Calculated properties

PBEsol run on Pt2Ru (I4/mmm, No. 139) finished: ρ(300 K) = 10 μΩ·cm
PBEsol run on MgCd3 (I4/mmm) finished: ρ(300 K) = 6 μΩ·cm